| compound | space group | system | functional | remark | result | lab value |
|---|---|---|---|---|---|---|
| rubidium zinc antimonide (RbZn2Sb2) | P-3m1 | - | the Boltzmann equation for a metal (on r2SCAN's electron-phonon coupling, with PBEsol's spin-orbit correction) | - | electron λ_mfp (300 K, r2SCAN, any SOC correction applied) 4.9 nm; intrinsic (phonon-limited) resistivity ρ_e-ph at T = 300 K (r²SCAN plus SOC correction, if any) 63.02 μΩ·cm; 300 K resistivity of 8-nm-wide square nanowires from r2SCAN, corrected for spin-orbit interaction where applicable 56.7 μΩ·cm; electron Drude lifetime τ_D at T = 300 K from r2SCAN, with spin–orbit correction if any 8.5 fs; electrical resistivity anisotropy ratio (max/min) 57.94; phonon-limited electrical resistivity at 300 K in the lowest-resistivity direction 42.38 μΩ·cm | - |
| La2AcTaNb2O12 | Cc | - | HSEsol | - | computed band gap 4.56 eV | - |
| Rb3Bi2SbF12 | Pna2_1 | - | r2SCAN meta-GGA | - | crystal density 5.60 g cm⁻³; energy relative to competing phases 27 meV/atom; E_coh 3.85 eV per atom | - |
| Zr2Nb2In intermetallic | I4/mmm | - | r2SCAN meta-GGA | - | net spin moment 0.00 Bohr magnetons per atom | - |
| Ba2SiO3(CN2) | P-62m | - | PBE0, of the electrons alone, at long wavelengths | - | birefringence 0.184; refractive index n 1.659 | - |
| potassium palladium telluride (KPdTe) | Pnma | - | DFT (PBEsol) | - | G 9 GPa; elastic modulus 24 GPa | - |
| lanthanum telluride (La2Te5) | Cmcm | - | r2SCAN+rVV10 | - | G 26 GPa; elastic modulus 65 GPa | - |
| scandium niobium boride (ScNbB4) | Immm | - | r2SCAN meta-GGA | - | net spin moment 0.00 Bohr magnetons per atom | - |
| TaV3B6 | Amm2 | (110) surface | r2SCAN meta-GGA | - | surface energy γ 2.82 J/m2 | - |
| copper scandium selenide (Cu9Sc5Se12) | P31m | temperature: 300, bands: hse06, carriers: electrons, doping: 19 | phonons at Γ and the response to a field (r2SCAN+rVV10) | - | DC dielectric constant specified in the AMSET settings 20.4; effective polar phonon energy 29 meV | - |
| lutetium zirconium nitride (Lu3ZrN4) | P6_3/mmc | - | r2SCAN meta-GGA | - | crystal density 10.80 g cm⁻³; energy relative to competing phases 49 meV/atom; E_coh 6.74 eV per atom; N(E_F) 0.08 per eV per atom | - |
| rubidium praseodymium selenide (RbPrSe4) | C2 | - | r2SCAN+rVV10 | - | G 14 GPa; elastic modulus 36 GPa | - |
| wurtzite SiC | - | - | r2SCAN, of the electrons alone, at long wavelengths | - | birefringence 0.066; refractive index n 2.566 | refractive index 2.6686 (2H, at 500 nm); SiC (moissanite, P63mc): size of the birefringence 0.043 (synthetic) |
| MgAlSbTe | Pmn21 | wavelength: 355, thickness: 2000, diameter: 80, bias: 5, gap: HSE06, bands: semilocal, shift: 0.83 | HSE06, with r2SCAN's spin-orbit correction and a shift set by hand | with an input set by hand | computed photodiode E_g 3.01 eV | - |
| stage-1 LiC6 | - | - | r2SCAN meta-GGA | - | incompressibility 161 GPa | - |
| bismuth indium oxide (Bi5In2O12) | C2/m | - | r2SCAN meta-GGA | - | crystal density 8.85 g cm⁻³; energy relative to competing phases 83 meV/atom; E_coh 3.89 eV per atom; N(E_F) 0.32 per eV per atom | - |